First-principles data

Task: estimate the LDA result for SiC3 [No. 8] (remark: doubtful: it includes the strain energy of another functional's geometry).
Answer: energy of mixing from Si and C in the C2/m structure 510.8 meV/atom

Q: What does PET-OMAD-S (machine-learned potential) give for SiC [Cm]?
A: The energy of mixing from Si and C in the C2/m structure is -128.9 meV/atom.

Q: What does LDA give for Si7C [No. 8] (remark: doubtful: it includes the strain energy of another functional's geometry)?
A: The energy of mixing from Si and C in the C2/m structure is 153.0 meV/atom.